Simulation summary

According to DD-r²SCAN, interstitial Ti in zinc-blende GaAs (space group F-43m) (net spin 2 μB at charge +2 and 3 μB at charge +1) (remark: such values missed their lab check) has an emission FWHM at 0 K for electron capture in charge state +2 of 0.11 eV and a photoluminescence linewidth at 0 K for recombination of a valence-band hole with the defect in charge state +1 of 0.11 eV.
At the PBEsol on r²SCAN geometries level, the recoil ejection of Cl from the surface of surface obtained by adding 4.4 Cl atoms per nm² to bare Al(110) (outward normal impulse on an outermost chlorine atom bound to 1 surface aluminum atom, 0.90 nm² simulation cell at 0 K) (remark: the same calculation in r2SCAN missed its lab check on differences between elements' cohesive energies) shows a rigid dissociation energy for loss of neutral Cl (no atoms relaxed) of 3.91 eV.
At the G0W0@ωB97X-D3(BJ)//ωB97X-D3(BJ) level, gaseous SiEt3Cl (name: chlorotriethylsilane) shows a BE of occupied level 13 (levels counted from the highest, degeneracies grouped) of 16.4 eV.
At the harmonic transition-state theory on optB88-vdW//rev-vdW-DF2 level, COH* decomposition to OH* + C* on Si-terminated ZrSi$_{2}$ (021) (axes ordered c < a < b) (remark: the same calculation in rev-vdW-DF2 missed its lab check on barriers) shows a base-10 logarithm of the forward reaction rate constant in s⁻¹ at 200 °C of 9.3, a base-10 logarithm of the forward reaction rate constant in s⁻¹ at 300 °C of 9.9, a base-10 logarithm of the forward reaction rate constant in s⁻¹ at 400 °C of 10.2 and a log10 of the backward rate constant in site⁻¹ s⁻¹ at 300 °C and unit coverages of -8.1.
According to rev-vdW-DF2, the reaction Ru(CH2CHCHCH2)(PhEt)* → Ru(cyclo[C(CHCH3)CHCHCHCHCH])(CH2CHCHCH2)* + H* on Ru(0001) precovered with 1.3 PhEt per nm² (1.59 nm² cell, PhEt: ethylbenzene) has an E$_{ZPE}$(TS) − E$_{ZPE}$(IS) of -0.13 eV.
At the binary-encounter-Bethe (BEB) theory on G0W0 levels//ωB97X-D3(BJ) level, gaseous MoMeCl (name: chloro(methyl)molybdenum) (remark: not checked against measurements) shows an electron-impact TICS at 10 eV of 0.422 Å², an electron-impact TICS at 12 eV of 1.33 Å², an electron-impact TICS at 15 eV of 3.44 Å², an electron-impact TICS at 20 eV of 6.63 Å², an electron-impact TICS at 30 eV of 10.5 Å² and an electron-impact TICS at 50 eV of 13.1 Å².
According to DD-PBE0 on HSE06 geometries, the Sc-vacancy pair (Sc$_\text{Si}$–V$_\text{C}$) in 4H-carborundum (space group P6$_{3}$mc) (4H polytype, charge -2, spin 1/2, on the hexagonal site of C and the quasi-cubic site of Si, about Cs symmetry, nucleus: Si with 4 C at 1.88 to 1.89 Å, 5.15 Å from the atom with the most spin, mean of 2 alike) has a Voronoi spin population of the atom of 0.022 electrons.
At the HSE06 on r²SCAN geometries level, an O atom (bonded to 4 In at 2.16 to 2.25 Å) in non-crystalline In–Ga–Zn oxide with [In]:[Ga]:[Zn] = 3:2:1 (pristine, quenched model 4) (remark: such values missed their lab check; a learned potential made the glass) shows a C_Q(¹⁷O) of 3.37 MHz.
At the r²SCAN+rVV10 level, the Pt_4 cluster supported on bare rutile TiO$_{2}$(110) (most stable three-dimensional or standing geometry) (remark: depends on the slab's thickness) shows a closest Pt···Pt contact within the cluster of 2.48 Å, a shortest distance to a surface O atom of 2.08 Å, a Σq_Bader over the cluster atoms of 0.35 e, a net spin magnetisation of the cluster by Hirshfeld partitioning of 1.8 μB and a cluster–substrate binding energy excluding the relaxation of the detached cluster (positive = bound) of 5.62 eV.
At the r²SCAN on r²SCAN+rVV10 geometries level, a C atom (in C4F5; bonded to 2 C and F; C-C 1.37 to 1.40 Å, C-F 1.42 Å) of reacted hexafluorobutadiene (split into C4F5 (on Mg and O) and F (on Mg)) on bare MgO(100) (coverage 0.71 per nm²) (remark: other products may be lower) shows a C Bader charge (ground state) of 0.58 e, a final-state partial charge on C from Bader analysis, including the charge of the core hole of -0.66 e and a Bader electrons gained by the adsorbate upon core-hole creation (overestimates the charge transfer) of 0.23.
According to r²SCAN, an O atom (bonded to 2 In and 1 Ga; 2.72 Å from the defect) at an O vacancy holding one H (charge -1; as H on metal; the missing O was bonded to 2 Ga; nearest metals Ga at 1.4 Å, Ga at 1.7 Å, Ga at 2.6 Å, In at 2.9 Å and In at 3.5 Å) in a-In-Ga-O (cation ratio In:Ga = 1:2) (remark: not checked against measurements; a learned potential made the glass; metals trap two of the electrons, and in HSE06 such forms are almost never as stable as charge +1; without the cell's charged background, about 0.2 eV higher per unit of positive charge; with the core hole its sign may differ) has an initial-state contribution to the O 1s binding energy shift from the average over O atoms in the defect-free film of -0.25 eV and an O 1s binding energy shift without final-state effects, relative to the same atom in the absence of the defect of -0.28 eV.
At the LDA on PBEsol geometries level, randomly placed Rh atoms on Ta sites in Ta (space group Im-3m) (3.0 per 100 lattice sites) shows a DOS at E$_{F}$ of 1.1 states/(eV atom).
At the rev-vdW-DF2 level, Al(CH3COCHCOCH3)I2 on the Al-terminated (10$\bar{1}$1) facet of Ni$_{2}$Al$_{3}$ (acac: acetylacetonate) (remark: some starts fell apart, so it may be short-lived) shows an adsorption zero-point energy difference, adsorbed minus free state of -0.05 eV, a net Bader charge of the adsorbate of -1.89 e, a work function change upon adsorption at one adsorbate per 1.93 nm² of -0.01 eV and an ω$_{max}$ of the adsorbate (harmonic) of 3062 1/cm.
According to harmonic transition-state theory on rev-vdW-DF2, the dissociation of Ru(CH$_{2}$C(CH)CH$_{2}$)(CO)$_{3}$* into Ru(CO)$_{3}$* and CH$_{2}$C(CH)CH$_{2}$* on Al/Ru-terminated RuAl(110) (remark: this method missed its lab check on barriers; the barrier may be far too high, as the path may not begin at the reactant's lowest pose) has a log10 of the backward rate constant in site⁻¹ s⁻¹ at 300 °C and unit coverages of 9.2.
At the harmonic transition-state theory on optB88-vdW//rev-vdW-DF2 level, the elementary step SiH$_{3}$Cl* → SiH$_{3}$* + Cl* on NiSi(111) (Ni/Si termination, PF$_{3}$ precoverage 2.6 nm⁻²) (surface cell area 1.16 nm²) (remark: the same calculation in rev-vdW-DF2 missed its lab check on clean surfaces' barriers; an adsorbed state may be short-lived) shows a base-10 logarithm of the forward reaction rate constant in s⁻¹ at 200 °C of 5.4, a base-10 logarithm of the forward reaction rate constant in s⁻¹ at 300 °C of 6.5 and a base-10 logarithm of the forward reaction rate constant in s⁻¹ at 400 °C of 7.3.
According to HSE06 ΔSCF on r²SCAN geometries, Hf on Al's site next to O on N's site in wurtzite AlN (space group P63mc) (charge -2, atom: Hf with 1 O at 2.09 Å and 3 N at 2.12 to 2.15 Å, part of the defect) (remark: such values missed their lab check, which had only other elements; the frozen core may make Hf's shifts 10 to 20% too large) has a Hf 4f binding energy minus that of hafnium substituting for aluminum in charge state +1 of -3.04 eV.
At the r²SCAN ΔSCF level, Ge on In's site next to Mg on In's site in bixbyite In2O3 (space group Ia-3) (charge 0, on the In site with 6 O at 2.18 Å and the In site with 6 O at 2.13 to 2.23 Å, atom: Mg with 6 O at 2.06 to 2.38 Å, part of the defect) (remark: such values missed their lab check, which had only other elements; the frozen core may make Mg's shifts 10 to 20% too large) shows a Mg 2p binding energy minus that of magnesium substituting for indium in charge state -1 of 0.54 eV, an initial-state contribution to the Mg 2p core-level shift relative to substitutional Mg on the In site in charge state -1 of 0.53 eV and a final-state screening term in ΔE$_{B}$(Mg 2p) relative to Mg_In(q = -1) of 0.01 eV.
At the PBEsol (partly with r²SCAN force constants) + T-matrix and Boltzmann transport level, interstitial Ni in α-aluminum(III) oxide (charge state 0, defect concentration 1×10²⁰ cm⁻³, orientational average) (remark: the same calculation in r2SCAN missed its lab check) shows a κ$_{ph}$ at 300 K for a 20 nm phonon-boundary scattering length of 10.2 W/(m K), a κ$_{ph}$ at 300 K for a 100 nm phonon-boundary scattering length of 15.1 W/(m K) and a κ$_{ph}$ at 300 K for a 1000 nm phonon-boundary scattering length of 20.4 W/(m K).
According to RPBE on r²SCAN+rVV10 geometries, a tetragonal P42/nmc Hf$_{0.5}$Zr$_{0.5}$O$_{2}$ (100) film sandwiched between Pt(110) electrodes under short-circuit conditions (8 cation planes thick, ordered alloy, clamped to the polar phase's lattice, pseudocubic indices, fourfold axis in the plane along the polar phase's long axis, fcc Pt strained to fit the film, abrupt single-domain model) (remark: not checked against measurements; the electrode is strained by up to 5.7%; an electrode reconstructed; an electrode reconstructed in the reference capacitor) has an E − E$_{polar}$ for the same capacitor stack of 16 meV per formula unit and an areal interface-plus-field energy relative to the polar capacitor of -0.46 J m⁻².
At the rev-vdW-DF2 level, the band of the symmetric stretch of H bonded to Ge and Si (one mode per cell) at the reacting site after the step Ge2H6(g) → Ge2H5* + H* (at the two atoms of one dimer (bare Si and bare Ge)) on bare Si(001)-2×1 (cell area 2.4 nm²) (remark: the product may have lower forms) shows a band position (harmonic approximation) of 880 1/cm.
According to rev-vdW-DF2//r²SCAN+rVV10, the etch reaction HfF4(s) + 3 Hdmae(g) → HfF(dmae)3(g) + 3 HF(g) (dmae = 2-dimethylaminoethoxide) of HfF$_{4}$ bulk phase (space group C2/c) (remark: only r2SCAN+rVV10 has a lab check's verdict) has an energy of the overall reaction per atom removed of 2.05 eV.
According to LAK on r²SCAN geometries, In$_{2}$O$_{3}$ (Ia-3) doped with scandium to 4.8×10²⁰ cm⁻³ (1.56% of the indium sites) (ordered array of neutral impurities, 6 nearest-neighbor O, pure host's r2SCAN lattice, local symmetry 2, spin-orbit coupling neglected) (remark: the same calculation in HSE06 missed its lab check; another form is close in energy, and other methods may prefer it) has a calculated Δ(E$_{C}$ − E$_{V}$) on doping for the host-like band edges of 0.045 eV.
At the PBEsol level, Sc-doped polar orthorhombic HfO$_{2}$ (Pca2₁) with Sc on 12.5% of cation sites and charge-compensating vacancies on 3.12% of O sites (+2% biaxially strained (111) film, disorder represented by a single Hf$_{28}$Sc$_{4}$O$_{62}$ SQS, concerted polarization flip along the tetragonal pathway) (remark: not checked against measurements; the tetragonal structure is distorted) shows a polarisation switching barrier of 37.7 meV per formula unit, a relative energy of the reversed state (initial state = 0, dopants not redistributed) of 15.7 meV per formula unit and a c-axis spontaneous polarization, half the polarization change on switching of 42.4 μC/cm².
According to RPBE//rev-vdW-DF2, cyclo[CH2CH2CHCHCHCHCHCH] adsorbed on Al/Cu-terminated η2-CuAl(001) (axes b < c < a) (remark: the same calculation in rev-vdW-DF2 missed its lab check) has an energy of adsorption (negative = exothermic) of -1.42 eV and a formation energy w.r.t. CH$_{4}$(g) + H$_{2}$(g) of 9.68 eV.
According to B3LYP-D4/C-PCM, the first transition state in the aqueous cleavage of the Si-O bond of Si(OH)3-OSi(CH3)3 (a cluster model of a silylated oxide or low-k film) by OH⁻ (3 further explicit waters, etchant at 1 mol/L, associative path; at this point: Si-O forms) has a d(Si–O) for the bond to the leaving group of 1.661 Å, a modulus of the imaginary frequency ω$_{i}$ of 197 1/cm, a length of the forming Si–O bond of 2.325 Å and an angle θ between the incipient bond and the bond to the leaving group (LG) of 177 °.
According to r²SCAN+rVV10, the reaction H* + H* → H2(g) (recombinative desorption) at two bonded surface atoms (Al-H and As-H) on otherwise clean AlAs(110) (1.36 nm² cell) (remark: its k-points omit Γ, so the gap may be too wide) has a highest occupied level of the slab relative to the vacuum level before the reaction of -5.81 eV, an E$_{LUMO}$ − E$_{vac}$ of the slab before reaction of -3.89 eV and a top of the slab's occupied states referenced to vacuum after the step once any gaseous product has left of -5.81 eV.
According to r²SCAN+rVV10, a single Pb atom adsorbed on Nb(110) has an adatom–Nb bond length (shortest) at the lowest-barrier diffusion transition state of 2.92 Å, a z$_{TS}$ − z$_{top}$(clean) for the lowest-barrier hop of 2.44 Å, a Bader charge at the saddle point of the lowest-barrier hop of -0.18 e and an absolute value of the Hirshfeld-projected spin moment on the adatom, easiest-hop TS of 0.00 μB.
At the r²SCAN on r²SCAN+rVV10 geometries level, a surface Hf atom (bonded to 6 O, and to O of the adsorbate; 1.2 Å below the adsorbate-free surface's top heavy atom) beside intact adsorbed HCOOH on pristine (001) facet of m-HfO$_{2}$ (coverage = 0.95/nm2) (remark: the surface is metastable, as it has a lower form; at best metastable, as a reacted form is lower; a bond of the surface opens) shows a Hf Bader charge (ground state) of 2.64 e and a final-state partial charge on Hf from Bader analysis, including the charge of the core hole of 2.79 e.
According to HSE06 on r²SCAN+rVV10 geometries, Nd-doped monoclinic ZrO$_{2}$ (P21/c) with Nd on 6.25% of cation sites and charge-compensating vacancies on 1.56% of O sites (polar-phase (001) in-plane lattice, ε$_{∥}$ = 0%, this phase in its lowest-energy epitaxial orientation, single quasirandom Zr$_{30}$Nd$_{2}$O$_{63}$ supercell) (remark: not checked against measurements; 4f levels left out) has a top of the occupied states relative to that of the polar orthorhombic Pca2_1 film, anion-aligned of -0.09 eV and a CBM relative to the polar Pca21 film's CBM, anion-aligned of 0.08 eV.
At the LAK on r²SCAN geometries level, an O atom (bonded to 1 Ga and 2 Zn; 2.69 Å from the defect) at an O vacancy (charge 0; the missing O was bonded to 2 Ga and 1 Zn; nearest metals Ga at 1.3 Å, Ga at 1.5 Å, Zn at 2.6 Å, Zn at 3.1 Å and Zn at 3.1 Å) in a-Ga-Zn-O (cation ratio Ga:Zn = 1:5) (remark: such values missed their lab check; a learned potential made the glass) shows a C_Q(¹⁷O) of 4.51 MHz.
According to RPBE-D3(0) on r²SCAN+rVV10 geometries, one H atom on free-standing monolayer 1H-WSe2 with two Se vacancies, one in each face and as close as they can be (remark: barely checked against measurements) has a binding energy at the most stable site (relative to the free atom, positive if bound) of 2.35 eV and a relative energy at the most stable site, ½ H$_{2}$ reference of -0.06 eV.
At the r²SCAN level, an O atom (bonded to 1 In and 3 Zn; 3.62 Å from the defect) at an O vacancy (charge +2; the missing O was bonded to 3 In and 1 Zn; nearest metals In at 2.0 Å, Zn at 2.3 Å, In at 2.4 Å, In at 2.7 Å and In at 3.5 Å) in a-In-Zn-O (cation ratio In:Zn = 1:3) (remark: not checked against measurements; a learned potential made the glass; includes a lasting rearrangement of the glass; without the cell's charged background, about 0.2 eV higher per unit of positive charge; with the core hole its sign may differ) shows an initial-state contribution to the O 1s binding energy shift from the average over O atoms in the defect-free film of -0.12 eV and an O 1s binding energy shift without final-state effects, relative to the same atom in the absence of the defect of 0.08 eV.